Simulation summary

La₃YSb₄ (space group Cmmm) | HSE06 | energy of formation -1.48 eV per atom
WP (tungsten phosphide) (space group P6̄m2) | r2SCAN-L | energy of formation -0.36 eV per atom
ordered Cd₀.₈Mg₀.₂Te (space group R3̄m) | rev-vdW-DF2 (remark: doubtful: it includes the strain energy of another functional's geometry) | energy of formation -0.38 eV per atom
GeMo₃C₃Sn (space group Amm2) | SCAN (remark: doubtful: it includes the strain energy of another functional's geometry) | energy of formation 0.58 eV per atom
YCuP (space group P-6m2) | HSE06 | energy of formation -1.14 eV per atom
MgZn3O4 (space group Cmcm) | PBEsol | energy of formation -1.74 eV per atom
IrRhCdAl (space group F-43m) | r2SCAN | energy of formation -0.45 eV per atom
ZrSe2Br2 (space group C2/m) | MACE-MPA-0+D3(BJ) (machine-learned potential) | energy of formation -1.30 eV per atom
Bi₂STeBr₂ (space group P3m1) | PET-MAD-S 1.6+D3(BJ) (machine-learned potential) | energy of formation -0.70 eV per atom
MgNbCo₂ (space group P4/mmm) | PET-OMat-S (machine-learned potential) | energy of formation -0.07 eV per atom
Pb₃Hg₂S₃Te₂ (space group R3m) | vdW-DF (remark: doubtful: it includes the strain energy of another functional's geometry) | energy of formation -0.39 eV per atom
LaGaOSe₂ (space group Pbcm) | PBEsol+D3(BJ) (remark: doubtful: it includes the strain energy of another functional's geometry) | energy of formation -1.85 eV per atom
Th₄N₄ClF₃ (space group Cm) | r2SCAN | energy of formation -2.90 eV per atom
SrMgCuGa (space group R3m) | LDA | energy of formation -0.19 eV per atom
MoRu₂Al (space group P4/mmm) | RPA@r2SCAN | energy of formation -0.36 eV per atom
RuRhPt₂ (space group P4/mmm) | BEEF-vdW | energy of formation 0.05 eV per atom
Zr6GaGe (space group P-6m2) | N12 | energy of formation -0.41 eV per atom
Y₂ZnGe₃ (space group P6̄m2) | r2SCAN | energy of formation -0.67 eV per atom
W₃Fe (space group R3̄m) | PET-OMat-S (machine-learned potential) | energy of formation 0.22 eV per atom
Sr2Ni2In5Sn (space group C2) | r2SCAN | energy of formation -0.41 eV per atom
MnIr2Al3 (space group P4/mmm) | SOGGA | energy of formation -0.70 eV per atom
NaInSeTe (space group R3m) | r2SCAN | energy of formation -0.80 eV per atom
ordered In₀.₂₅Ga₀.₂₅Al₀.₅Sb (space group Amm2) | PBEsol | energy of formation -0.09 eV per atom
ScAu₄In (space group Cmmm) | PBEsol | energy of formation -0.52 eV per atom
LuLaN₂ (space group R3̄m) | vdW-DF-C09 (remark: doubtful: it includes the strain energy of another functional's geometry) | energy of formation -1.92 eV per atom
orthorhombic nickel diselenide | PBEsol | energy of formation -0.30 eV per atom [measured: NiSe2 (Pa-3): formation enthalpy -115.5 kJ/mol (298.15 K, direct reaction calorimetry)]
B₄P₂AsSb (space group Pmm2) | AM05 (remark: doubtful: it includes the strain energy of another functional's geometry) | energy of formation -0.04 eV per atom
ordered Mg₀.₅CdZn₀.₅SO (space group Pm) | LDA | energy of formation -1.35 eV per atom
full-Heusler Co₂FeSn | RPA@PBEsol (remark: doubtful: it includes the strain energy of another functional's geometry) | energy of formation -0.08 eV per atom
Tl₂ZrBr₆ (space group C2/m) | HSE06 | energy of formation -1.39 eV per atom
ScTiRh (space group P6̄2m) | HSE06 | energy of formation -0.75 eV per atom
ordered Cs₃Au₂Br₀.₅Cl₀.₅ (space group I4/mmm) | r2SCAN+SOC | energy of formation -0.92 eV per atom